Crystal, Space group, Method, Remark, Enthalpy of mixing ΔH_mix from the Pnma end members ZrTe and ZrSe [meV/atom]
Zr4Te3Se, Pm, DFT-PBEsol, doubtful: the cell and its end members may not have kept one structure, 33.02